Calculated properties

Compound & Symmetry & Functional & Result \\
\hline
2H-WTe$_2$ & P6$_3$/mmc & HSE06 + spin-orbit coupling & a-axis Seebeck coefficient α$_a$ (undoped, T = 600 K) 27 uV/K; a-axis Seebeck coefficient α$_a$ (undoped, T = 900 K) -41 uV/K; intrinsic c-axis thermopower at 600 K -801 uV/K; intrinsic c-axis thermopower at 900 K -539 uV/K \\
tetragonal SrAg$_2$F$_8$ & I422 & r2SCAN + spin-orbit coupling & a-axis Seebeck coefficient α$_a$ (undoped, T = 900 K) 812 uV/K; intrinsic c-axis thermopower at 900 K -804 uV/K \\